Calculated properties

## RbSO2F (P21/m), (11-1)-oriented surface, O termination above SF, from the bulk band edges
r²SCAN results
IP: 6.52 eV

## Y$_{13}$Gd$_3$O$_{24}$ (110) surface (C2), O termination above GdO, from the bulk band edges
r²SCAN results
IP: 5.13 eV